[vdW-DF2] HfCl4 adsorbate on the clean (110) surface of tantalum, adsorbed without dissociation, 0.81/nm² (remark: partly dissociated, with a bond stretched by over 18%): shortest bond from adsorbate Hf to surface Ta = 2.87 Å
[RPBE ΔSCF on r2SCAN+rVV10 geometries] pristine RuAl(110), surface Ru atom (bonded to 6 Al and 4 Ru, and to Cl of the adsorbate; level with the adsorbate-free surface's top heavy atom; one of 4 alike) beside reacted SiMeCl3 (split into CH3Si (on Al and Ru) and 3 × Cl (on Al and Ru)), adsorption density 1.00 nm⁻² (remark: its lab check passed, but had no case like this; other products may be lower): core-level Ru 3d5/2 binding-energy shift (relative to the substrate's own line) = -0.09 eV
[LDA on r2SCAN+rVV10 geometries] shorted SrRuO3(001)/PbTiO3(001)/SrRuO3(001) MFM stack (tetragonal P4mm ferroelectric, SrO electrode termination), 17 cation planes thick, ending in TiO2, cubic perovskite SrRuO3 strained to fit the film, abrupt single-domain model, with Al in place of all the outermost cations at its top interface, polarized toward the top interface, reached by spontaneous reversal from the opposite polarity (remark: the same calculation in HSE06 missed its lab check; sensitive to spin; carriers spilled into the film in r2SCAN+rVV10, so barriers and fields reflect a pinned band edge, not the interface): electron barrier (interface that the polarization points away from) = 1.58 eV, electron barrier (interface that the polarization points toward) = 0.69 eV, hole barrier (interface that the polarization points away from) = 0.02 eV, hole barrier (interface that the polarization points toward) = 0.91 eV
[transition-state theory on ωB97M-V//r2SCAN+rVV10 with a CCSD(T) cluster correction] β-Si3N4(0001) surface with 6.0 NH2/nm² and 6.0 NH/nm², reaction N-Ti(NMe2)3* + NH3 → N-Ti(NH2)(NMe2)2* + HNMe2 (co-reactant's ligand exchange; following N-H* + Ti(NMe2)4 → N-Ti(NMe2)3* + HNMe2; the grafted Ti is bonded to one NH of the surface), 1.50 nm² supercell (remark: r2SCAN+rVV10 missed its lab check on barriers): log10 of the rate of crossing the barrier in s⁻¹ (from the gas at 1 Torr, per free site, 100 °C) = -4.8, log10 of the rate of crossing the barrier in s⁻¹ (from the gas at 1 Torr, per free site, 200 °C) = -3.3, log10 of the rate of crossing the barrier in s⁻¹ (from the gas at 1 Torr, per free site, 300 °C) = -2.3, log10 of the rate of crossing the barrier in s⁻¹ (from the gas at 1 Torr, per free site, 400 °C) = -1.5, log10 of the rate constant of crossing the barrier in s⁻¹ (from the adsorbed state, 100 °C) = 2.0, log10 of the rate constant of crossing the barrier in s⁻¹ (from the adsorbed state, 200 °C) = 4.3
[HSE06 on r2SCAN geometries] low-density amorphous InGaZnO4 (5.24 g/cm³), Ga atom (bonded to 4 O; 3.63 Å from the defect) at interstitial H (charge -1; as H on metal; nearest metals Ga at 1.6 Å, Zn at 3.1 Å, Zn at 3.2 Å, Ga at 3.2 Å and Zn at 3.3 Å) (remark: such values missed their lab check; a learned potential made the glass; usually not the lowest form at this charge): quadrupole coupling C_Q of ⁷¹Ga = 18.7 MHz
[HSE06 hybrid DFT] SiO2 on the polar faces of GaN, Ga atom (bonded to 4 N at 1.95 Å; 5.9 Å into the GaN from the interface at the Ga face (0001) of GaN) in a stack (remark: one small model of the interface): intrinsic-atomic-orbital (IAO) charge of Ga (ground state) = 0.86 e
[r2SCAN+rVV10] AlN (wurtzite), B content 4.17% of cation sites, (0001) thin film under +2% biaxial strain, one quasirandom Al46B2N48 supercell: volume per cation site = 20.89 Å³, c/a ratio = 1.553, mean internal parameter u = 0.3868, mean in-plane stress (positive if tensile) = 9.0 GPa
[r2SCAN on r2SCAN+rVV10 geometries] gaseous (benzene)(1,3-cyclohexadiene)ruthenium (Ru(C6H6)(chd)), C atom (bonded to H, 2 C and Ru; C-C 1.43 to 1.52 Å, C-Ru 2.16 Å; one of 2 alike), isolated molecule: Bader charge of C (ground state) = -0.08 e, Bader charge of C (with the core hole, counting its charge) = -1.10 e
[PBEsol on r2SCAN geometries] initially bare W(110), then modified (added F: 10.6 per nm²), recoil ejection of F from the surface, kick along the outward normal to the F atom, which has 2 F-W bonds to the surface and is outermost, 0.85 nm² cell at 0 K (remark: the same calculation in r2SCAN missed its lab check on differences between elements' cohesive energies): frozen-atom removal energy (to take neutral F far away with every atom frozen) = 5.58 eV
[HSE06 hybrid DFT] monoclinic ZrHfO4 (Pc, No. 7), H_{i}–O_{i} center, chemically ordered alloy, most stable configuration at every charge state (remark: not checked against measurements): relaxation volume (charge +1, Fermi level at the valence band top) = 8.6 Å³, relaxation volume (charge +1, Fermi level at the conduction band bottom) = 10.3 Å³, slope of the formation energy with tensile biaxial strain in the (001) plane (charge +1, Fermi level at the valence band top) = -80 meV/%, slope of the formation energy with tensile strain under uniaxial stress along [100] (charge +1, Fermi level at the valence band top) = -54 meV/%
[HSE06-D3(BJ)//r2SCAN+rVV10] Si(111):F (1 F per top Si), etch step (*Si)SiF3 + HCl(g) → *SiH + SiClF3(g) (HCl breaking the last Si-Si back bond; once the site has reacted with 2 F2), cell area 1.15 nm² (remark: an adsorbed atom starts beneath the surface; its k-points omit Γ, so the gap may be too wide): calculated gap of the thin slab with its surface states (before the step) = 1.94 eV, highest occupied level of the slab (before the step, relative to vacuum) = -7.45 eV, lowest unoccupied level of the slab (before the step, relative to vacuum) = -5.51 eV
[ωB97M-V without VV10//ωB97X-D3(BJ)] gaseous AsCl2(NEtMe), name: dichloro(ethylmethylamino)arsine (remark: not checked against measurements): mean static electronic polarizability = 16.0 Å³
[r2SCAN meta-GGA] tetragonal Co2HfSi2 (I4/mmm, No. 139) (remark: not checked against measurements): product ρλ of resistivity and mean free path (constant mean free path, along a) = 17.0 ×10⁻¹⁶ Ω m², product ρλ of resistivity and mean free path (constant mean free path, along c) = 8.51 ×10⁻¹⁶ Ω m², product ρλ of resistivity and mean free path (constant mean free path, averaged over directions) = 12.8 ×10⁻¹⁶ Ω m²
[GGA-PBEsol] ZB GaAs, Si_{As}, q = -1: distance from Si to Ga (the 4 nearest Ga) = 2.38 Å, stretching force constant between Si and Ga (the 4 nearest Ga) = 7.6 eV/Å²
[ωB97M-V//ωB97X-D3(BJ)] gaseous Sn(NEtMe)⁻, anion of: (ethylmethylamido)tin: ground-state spin multiplicity = 3
[harmonic transition-state theory on rev-vdW-DF2] reaction Mo(C6H6)2* → Mo(cyclo[CCHCHCHCHCH])(C6H6)* + H* on Si-terminated tetragonal MoSi2(112) precovered with 15.7 Si per nm², supercell area of 1.65 nm² (remark: this method missed its lab check on clean surfaces' barriers; the surface itself rearranges; the layer rearranges into a lower form than its reference; the search may have missed a lower arrangement of the layer; the layer is metastable; the barrier may be too low, as DFT didn't follow the whole path; no saddle, as the path falls straight to the products; may be too fast, as any rise to the separated fragments isn't counted): log10 of the forward rate constant in s⁻¹ (200 °C) = 13.0, log10 of the forward rate constant in s⁻¹ (300 °C) = 13.1, log10 of the forward rate constant in s⁻¹ (400 °C) = 13.1, log10 of the reaction probability per collision from the gas (300 °C) = 0.0
[DD-RSH-CAM] ScAl7N8 (Cm), Si on Al's site, an ordered alloy, on the 4b site with 4 N neighbours at a mean 1.89 Å (remark: a lower state may be missing; a charge may not be stable; this method missed its lab check): transition level above valence band (+1/0) = 5.75 eV, transition level below conduction band (+1/0) = 0.27 eV, transition level above valence band (0/-1) = 5.84 eV, transition level below conduction band (0/-1) = 0.18 eV
[r2SCAN+rVV10] polar orthorhombic (Pca21) HfO2 with In on 12.5% of the cation sites and Nb on 12.5% of the cation sites, mechanically free, single Hf24In4Nb4O64 SQS, monodomain, long axis as 1, polarization as 3, sign of P taken from the fluorite reference (remark: not checked against measurements): piezoelectric constant e33 = -1.58 C/m², piezoelectric constant e31 = -2.37 C/m², piezoelectric constant e32 = -1.65 C/m², piezoelectric constant e15 = -0.36 C/m², piezoelectric constant e24 = 0.67 C/m²
[B3LYP-D4/C-PCM with no outer waters] Cu(C2H7NO)(OH)(H2O)2⁺ (aq), square pyramidal, doublet, ligand bound by 1 alcohol OH and 1 amine N, protonated at coordinated alcohol O; ligand, in any protonation state: ethanolamine: O-H bond length of the most positive H = 0.972 Å, zero-point energy = 426.4 kJ/mol, coordination number of Cu = 5
[r2SCAN+rVV10//rev-vdW-DF2] reaction Ir(EtCp)* → Ir* + (EtCp)* on Ir(211) (remark: this method puts whole depositions too far uphill): reaction energy (each species adsorbed separately) = 0.07 eV
[r2SCAN+rVV10//PBE0-D3(BJ)] gas-phase reaction Nb((CH3)3CN)(N(CH3)2)3 → Nb(N(CH3)2)3 + (CH3)3CN (remark: not checked against measurements; a species has a lower, rearranged form): reaction enthalpy at 298 K = 529.2 kJ/mol
[rev-vdW-DF2 with HSE06 band edges] 3C-SiC, Ar_{i}, chemical potentials referenced to the elemental phases (remark: a lower state may be missing; not checked against measurements): formation energy with Fermi level in mid gap = 13.20 eV, most stable charge with Fermi level in mid gap = 2 e
[PBEsol on HSE06 geometries] overlayer of HfO2 on (001)-oriented GaAs terminated by gallium atoms, model's 14 Ga atoms bonded to two As and two O in the GaAs in a stack (remark: atoms' shifts narrowly missed their lab check; one small model of the interface): mean initial-state Ga 2p binding-energy shift (relative to the mean line inside the GaAs) = -0.50 eV, lowest initial-state Ga 2p binding-energy shift (relative to the mean line inside the GaAs) = -0.68 eV, highest initial-state Ga 2p binding-energy shift (relative to the mean line inside the GaAs) = -0.27 eV
[r2SCAN+rVV10] anatase-phase TiO2 in which 2 La and 1 Mo replace Ti atoms in a cell of 8 formula units, lowest-energy config. found, stress σ = 0, s.g. P1, ideal anatase axes a ≤ b (remark: this method missed its lab check; the anatase cell is probably only metastable; the anatase cell is partly reconstructed): soft-mode frequency along a = 133 cm-1, soft-mode frequency along b = 495 cm-1, soft-mode frequency along c = 128 cm-1, soft-mode share of the ionic permittivity along a = 0.25, soft-mode share of the ionic permittivity along b = 0.11, soft-mode share of the ionic permittivity along c = 0.16
[ωB97M-V/SMD//B3LYP-D4 with no outer waters] the aqueous conversion of [Fe(C2H3O2)2(H2O)4]⁺ (octahedral, sextet, ligand bound by 2 carboxyl O) to [Fe(C2H3O2)2(H2O)3]⁺ (octahedral, sextet, ligand bound by 3 carboxyl O), balanced by liquid water; ligand, in any protonation state: acetate (remark: not checked against measurements): standard Gibbs energy change at 25 °C = 1.7 kJ/mol
[r2SCAN meta-GGA] tetragonal polymorph of ZrO2 (P42/nmc) with 12.5% of its cation sites taken by Ga and 12.5% by Ta, fully relaxed Zr24Ga4Ta4O64 supercell, one special quasi-random structure (remark: not checked against measurements; the tetragonal cell has distorted in this method): shortest edge of the pseudocubic cell = 5.044 Å, middle edge of the pseudocubic cell = 5.049 Å, longest edge of the pseudocubic cell = 5.309 Å
[ωB97X-D3(BJ)] transition state of the gas-phase ligand exchange Ni(CH2CHCH2)Cp + Si2H6 → NiHCp + CH2CHCH2SiH2SiH3, S = 1 pathway: magnitude of the imaginary frequency = 77 cm-1, Ni-Si distance (additional bond between the two reactants) = 2.48 Å, Ni-Si Mayer bond order (additional bond between the two reactants) = 0.36, total Hirshfeld charge on the first reactant's atoms = 0.20 e, net spin population on the first reactant's atoms = 1.86
[transition-state theory on optB88-vdW//r2SCAN+rVV10 (no better than guessing on published processes)] clean TiN(100) vs. a-Al2O3 with 7.2 OH/nm², initial uptake of tetrakis(dimethylamido)molybdenum after the inhibitor (dimethylamino)trimethylsilane (100 Pa; a layer with a one-molecule gap in each cell wherever it stays), precursor supplied at 10 Pa (remark: r2SCAN+rVV10 missed its lab check on sticking probabilities; first steps on ideal surfaces, not a film's selectivity; one patch of a glass that a learned potential made; the limits are for a further step that takes 1 s or no time; the slab has a lower form; this approach missed its lab check on selectivity): lower limit of log10 of the uptake rate on TiN(100) over that on Al2O3 (150 °C) = 0.0, upper limit of log10 of the uptake rate on TiN(100) over that on Al2O3 (150 °C) = 5.0
[HSE06 hybrid DFT] wurtzite GaN (P63mc), Rh on Ga's site: zero phonon line (electron capture at charge +1) = 1.76 eV, relaxation energy (electron capture at charge +1) = 0.61 eV, mean phonon energy (electron capture at charge +1) = 79 meV, lower bound on the Huang Rhys factor (electron capture at charge +1) = 7.7, classical barrier to nonradiative capture (electron capture at charge +1) = 0.55 eV, emission peak if radiative (electron capture at charge +1) = 1.15 eV
[r2SCAN+rVV10] a-SiO2 (4.1 OH/nm²), surface O atom (bonded to 2 Si; 2.8 Å below the surface's top heavy atom; one of 14 alike) (remark: one small patch, and a learned potential made the glass; the surface is metastable, as it has a lower form): bond length O-Si = 1.61 Å
[optB88-vdW//rev-vdW-DF2] reaction TaCp(CO)4* + H* → Ta(CO)4* + CpH* on Si-terminated TaSi2(10-12) (remark: the same calculation in rev-vdW-DF2 missed its lab check; the surface itself rearranges; a lower path, on which other bonds change too, may exist; DFT didn't follow the whole path): activation barrier from the separately adsorbed reactants = 1.57 eV
[r2SCAN+rVV10] Hf(OEt)4 adsorbed on hydroxylated monoclinic ZrO2(-111), with 4.5 bridging OH per nm², adsorbed without dissociation, 0.56/nm² (remark: a bond of the surface opens): net Bader charge on the adsorbate = -0.02 e, vacuum level shift on adsorption = -0.30 eV